First-principles data

formula	symmetry	system	theory	remark	result
HfTaV₂Ge₂	P4mm	Zr_{Hf} center, 1 out of 4	DFT-PBEsol	-	substitution energy E_sub -0.15 eV
Ba₂PtGa	R3m	V_{Ga}× center, 28-atom host supercell, chemical potentials taken from the elemental phases	DFT-HSE06	doubtful: it includes the strain energy of another functional's geometry	E_f 1.00 eV